compound & system & theory & remark & result \\
\hline
the reaction AlH2Cl* → AlH2* + Cl* on Al/Cu-terminated θ-CuAl2(101) & - & rev-vdW-DF2 & this method puts whole depositions too far uphill & surface reaction energy ΔE, each adsorbate in its own cell 0.09 eV \\
the reaction Al(CH3)3I* + Cu* → Al(CH3)2I* + Cu(CH3)* on Al/Cu-terminated η2-CuAl(001) (axes b < c < a) & - & optB88-vdW//rev-vdW-DF2 & this method puts whole depositions too far uphill & surface reaction energy ΔE, each adsorbate in its own cell -0.75 eV \\
surface reaction SiF$_3$N(CH$_3$)$_2$* → N(CH$_3$)$_2$* + SiF$_3$* on the Si termination of HfSi(210) indexed with b < c < a & - & optB88-vdW//rev-vdW-DF2 & not checked against measurements & surface reaction energy ΔE, each adsorbate in its own cell -0.29 eV \\
(111) surface of iridium carrying 8.8 F per nm² on the terrace & etch step *IrF5 + *F → IrF6(g) (the Ir is an adatom, and takes F from the terrace), 1.02 nm² supercell & rev-vdW-DF2//r2SCAN+rVV10 & not checked against measurements; the path was followed in a higher electronic state & energy change of the surface reaction up to the adsorbed products, without desorption 0.58 eV \\
H$_2$O(a) → OH(a) + H(a) on Ru(0001) precovered with 1.3 2,4-dimethylpentadienyl/nm² & 1.59 nm² cell, dmpd: 2,4-dimethylpentadienyl & r2SCAN+rVV10//rev-vdW-DF2 & not checked against measurements & surface reaction energy ΔE, each adsorbate in its own cell -0.49 eV \\
surface reaction H$_2$(ads) + I(ads) → HI(ads) + H(ads) on Mo(321) bearing 6.3 preadsorbed I per nm² & supercell area of 1.11 nm² & RPBE//rev-vdW-DF2 & not checked against measurements; an adsorbed state may be short-lived & surface reaction energy ΔE, each adsorbate in its own cell 0.83 eV \\
pristine GaAs(110) & etch step *AsH2 + *AsH → *As + AsH3(g) (AsH3 forming from AsH2 and a neighbouring AsH; once the site has reacted with 3 HCl), cell area 1.35 nm² & rev-vdW-DF2//r2SCAN+rVV10 & not checked against measurements; the initial surface may have a lower form; the product's form varies between like surfaces & energy of reaction to form the isolated products 1.52 eV; reaction energy to the pre-desorption adsorbed state 0.89 eV \\
loss of one H atom from adsorbed CH$_2$CCHC(CH$_2$)O to the Al/Ru-terminated RuAl(110) surface, leaving CH$_2$C(O)CHCCH* and H* & - & RPBE//rev-vdW-DF2 & not checked against measurements & surface reaction energy ΔE, each adsorbate in its own cell -0.30 eV \\
loss of one H atom from adsorbed CH$_3$C(CH$_2$)(CH$_3$)NH$_2$ to the Pt(111) surface, leaving CH$_3$C(CH$_2$)$_2$NH$_2$* and H* & - & RPBE//rev-vdW-DF2 & not checked against measurements & surface reaction energy ΔE, each adsorbate in its own cell -0.05 eV \\
*CH$_2$CH(CH$_2$)NC(CH$_2$)NC(CH$_2$)CH$_2$ decomposition to *CH$_2$C(CH$_2$)NC(CH$_2$)N + *CH$_2$CHCH$_2$ over the Ni/Si-terminated (010) facet of NiSi (lattice constants b < a < c) & - & rev-vdW-DF2 & not checked against measurements; the surface itself rearranges & surface reaction energy ΔE, each adsorbate in its own cell 0.18 eV \\
ring C–H scission of adsorbed ethylcyclopentadiene to adsorbed EtCp and H on the (100) face of Rh & EtCpH: 1-ethylcyclopentadiene & RPBE//rev-vdW-DF2 & not checked against measurements & surface reaction energy ΔE, each adsorbate in its own cell -0.82 eV \\
reaction AlCpI2* → AlCpI* + I* on Al-terminated D023-ZrAl3(110) & - & rev-vdW-DF2 & this method puts whole depositions too far uphill & surface reaction energy ΔE, each adsorbate in its own cell -0.29 eV \\
α-cristobalite SiO$_2$(101) with 4.9 × 10¹⁴ NH$_2$ cm⁻² & etch step (*O)SiF3 + HCl(g) → *OH + SiClF3(g) (HCl breaking the last Si-O back bond; once the site has reacted with 2 HF), cell area 1.63 nm² & rev-vdW-DF2//r2SCAN+rVV10 & not checked against measurements; the surface is metastable, as it has a lower form & reaction energy from separated reactants to separated products 0.62 eV; E(separated products) − E(separated reactants) at the best site found 0.41 eV; energy of reaction from infinitely separated reactants to surface-bound products prior to desorption 0.23 eV \\
reaction of adsorbed H$_2$ with adsorbed Cl to give adsorbed HCl and adsorbed H on the Si-terminated (110) surface of Mo$_5$Si$_3$ & - & rev-vdW-DF2 & not checked against measurements & surface reaction energy ΔE, each adsorbate in its own cell 0.90 eV \\
reaction SiH3Cl* → SiH2Cl* + H* on Si-terminated tetragonal MoSi2(112) precovered with 3.6 (Cp) per nm² & supercell area of 1.65 nm² & r2SCAN+rVV10//rev-vdW-DF2 & not checked against measurements; the search may have missed a lower arrangement of the layer & surface reaction energy ΔE, each adsorbate in its own cell -0.06 eV \\
amorphous phase of GeS$_2$ & reaction Ge-S + H2 → Ge-H + H-S of one molecule with one Ge-S bond, 3-bond average, typical sites & rev-vdW-DF2 on r2SCAN+rVV10 geometries & the same calculation in r2SCAN+rVV10 missed its lab check on reaction energies; a learned potential made the glass & reaction energy relative to the gas-phase molecule and the pristine glass (negative = exothermic) 0.45 eV \\
amorphous Si$_2$N$_2$O surface with 1.7 NH$_2$/nm², 3.4 OH/nm² and 3.4 NH/nm² & etch step (*N)(*O)2Si(NH2) + HF(g) + HF(g) → (*N)(*O)2SiF + HF(g) + NH3(g) (HF replacing NH2, with a second HF as the proton's relay), at the Si atom initially bonded to two O (1.63, 1.64 Å) and two N (1.71, 1.72 Å), 1.71 Å bond cleaved, 1.18 nm² surface cell & rev-vdW-DF2//r2SCAN+rVV10 & not checked against measurements; its edge-sharing tetrahedra may be unusually reactive; one patch of a glass that a learned potential made; one site of one small amorphous model; the surface is metastable, as it has a lower form & reaction energy from separated reactants to separated products -0.83 eV; energy of reaction from infinitely separated reactants to surface-bound products prior to desorption -1.91 eV; E(both gaseous products desorbed) − E(both adsorbed) 1.08 eV \\
surface step Al(acac)(CH$_3$)$_2$* → Al(CH$_3$)$_2$* + acac* on the nickel (111) surface & acac: acetylacetonate & RPBE//rev-vdW-DF2 & this method puts whole depositions too far uphill; a pose with a barely broken bond is lower & surface reaction energy ΔE, each adsorbate in its own cell 0.62 eV \\
amorphous GeSe2 & reaction Ge-Se + NH3 → Ge-NH2 + H-Se of one molecule with one Ge-Se bond, at one 2.37 Å bond picked for a low transition state, with the attacked Ge bonded to 4 Se, and the leaving Se to 2 Ge at an angle of 101° to the bond & rev-vdW-DF2 on r2SCAN+rVV10 geometries & the same calculation in r2SCAN+rVV10 missed its lab check on reaction energies; a learned potential made the glass & reaction energy relative to the gas-phase molecule and the pristine glass (negative = exothermic) 0.35 eV \\
amorphous phase of SrTiO$_3$ & reaction Sr-O + NH3 → Sr-NH2 + H-O of one molecule with one Sr-O bond, one reaction site selected for a low transition state, bond length 2.54 Å, 6 O on the attacked Sr, 1 Ti and 3 Sr on the leaving O, angles to that bond at O of 98°, 109° and 133° & PBE0-D3(BJ) on r2SCAN+rVV10 geometries & the same calculation in r2SCAN+rVV10 missed its lab check on reaction energies; a learned potential made the glass; other bonds change too; the search is unsure in glasses with a metal; the attacked bond doesn't fully break & reaction energy relative to the gas-phase molecule and the pristine glass (negative = exothermic) 0.05 eV \\
the reaction Hf(NH3)Br4* → HfBr4* + NH3* on Hf/N-terminated HfN(100) & - & RPBE//rev-vdW-DF2 & this method puts whole depositions too far uphill & surface reaction energy ΔE, each adsorbate in its own cell 0.12 eV \\
SiH$_2$I$_2$* dissociation to SiH$_2$I* + I* on the (111) face of Si-terminated CoSi$_2$ carrying 1.8 PF$_3$ per nm² & supercell area of 1.12 nm² & RPBE//rev-vdW-DF2 & not checked against measurements & surface reaction energy ΔE, each adsorbate in its own cell -0.85 eV \\
*AlH$_2$(CH$_3$) → *AlH(CH$_3$) + *H on Ni$_2$Al$_3$(10$\bar{1}$1) (Al-terminated) & - & r2SCAN+rVV10//rev-vdW-DF2 & this method puts whole depositions too far uphill & surface reaction energy ΔE, each adsorbate in its own cell 0.05 eV \\
(2×1)-reconstructed Si(100) surface with each dimer atom capped by a single H & etch step H2O2(g) → H2O (near the surface, with no covalent bond to it) + O (on the site's neighbour Si and a further Si), with the surface's Si-Si and P-Si parted (the first reaction of H2O2 near the Si-Si back bond of (*Si)2(*SiH)SiH; doped with P; P in place of a subsurface Si, two bonds from the site), cell area 1.18 nm² & rev-vdW-DF2//r2SCAN+rVV10 & not checked against measurements; a state is metallic, and so sensitive to the k-mesh; for very heavy doping, and the dopant's effect is uncertain by about 0.1 eV & energy of the product state with respect to the non-interacting reactants -3.77 eV \\